{"compound": "MgZnO2", "space_group": "Cm", "system": "Cm order", "method": "DFT-HSE06", "remark": "doubtful: it includes the strain energy of another functional's geometry", "energy per atom referenced to the Pm atomic arrangement [meV per atom]": -2.726}
{"compound": "S1 Se3 Sn4", "space_group": "P-1", "method": "rVV10", "remark": "doubtful: the k-mesh, or the interpolation on it, may be too coarse", "energy per atom referenced to the Pm atomic arrangement [meV per atom]": -0.224}